Simulation summary

tetragonal LiLa2CuO2S2 (P-4m2) | MACE-MPA-0 (machine-learned potential) | formation energy -2.35 eV/atom
cubic potassium lithium phosphide KLi2P (Fm-3m) | hybrid DFT (HSE06) | formation energy -0.44 eV/atom
NaCuSe (P-6m2) | SevenNet-l3i5 (machine-learned potential) | formation energy -0.60 eV/atom
hexagonal Mo-Cu compound MoCu2 (P6/mmm) | hybrid DFT (HSE06) | formation energy 0.40 eV/atom